gas-phase oxidative addition Cu(hfac) + CH3OH → CuH(CH3O)(hfac), hfac: hexafluoroacetylacetonate; ωB97X-D3(BJ) (remark: a species has a lower, rearranged form); Hirshfeld atomic charge q(Cu) in the product: 0.60 e